r2SCAN gives orthorhombic DyRuSi2 [Immm] a K_0 of 133 GPa.
r2SCAN+rVV10 gives RbLiMg2I6 [P-31m] a K_0 of 14 GPa.
r2SCAN+rVV10 gives tetragonal La2Bi4O8Te [P4/mmm] a K_0 of 58 GPa.
r2SCAN+rVV10 predicts that Ge4Re3Te3 [Im-3m] has a K_0 of 145 GPa.
r2SCAN gives monoclinic CsMg4B3N6 [C2/m] a K_0 of 76 GPa.
r2SCAN gives TiSnO4 [Cmmm] a K_0 of 221 GPa.
r2SCAN gives monoclinic Y4N2Te3 [P2_1/c] a K_0 of 59 GPa.
r2SCAN gives LiMgAlP2 [Pna21] a K_0 of 60 GPa.
r2SCAN predicts that Hf2IrHg [P4/nmm] has a K_0 of 131 GPa.
r2SCAN+rVV10 gives rhombohedral Tl2S3 (dithallium trisulfide) [R-3m] a K_0 of 41 GPa.
r2SCAN predicts that hexagonal Zr4Pb3C2 [P-6m2] has a K_0 of 93 GPa.
r2SCAN+rVV10 predicts that KTaW5S12 [Pm] has a K_0 of 39 GPa.